| Compound | Symmetry | Case | Functional | Remark | Result |
|---|---|---|---|---|---|
| NaCu4Sb2 | #166 | relaxed using the r2SCAN functional | r2SCAN + Boltzmann transport with a constant mean free path | not checked against measurements | transverse orbital magnetoresistance Δρ/ρ (averaged over three axes, with field times mean free path at 100 T nm) 1.7 %; transverse orbital magnetoresistance Δρ/ρ (averaged over three axes, with field times mean free path at 1000 T nm) 52 %; longitudinal orbital magnetoresistance Δρ/ρ (averaged over three axes, with field times mean free path at 100 T nm) 1.3 %; longitudinal orbital magnetoresistance Δρ/ρ (averaged over three axes, with field times mean free path at 1000 T nm) 22 % |
| an isolated pair of neutral In atoms | - | lowest electronic state found, spin-unrestricted | scalar-relativistic r2SCAN | spin-contaminated, so the true ground state's may differ | net number of unpaired spins (0.5 Å apart) 0.00; net number of unpaired spins (1.1 Å apart) 0.00 |